formula; space group; case; functional; result
Mg2ZnO3; P-3m1; neutral Zn-on-Mg antisite, 24-atom cell, from the pure elements; SevenNet-0 (machine-learned potential); formation energy 2.78 eV
tetragonal YNbPd; I4mm; -; GGA-PBEsol; "lattice constant a 3.228 Å; lattice constant c 11.51 Å; density 7.977 g/cm³; mean distance to the nearest neighbour 2.837 Å; shortest distance between two atoms 2.691 Å"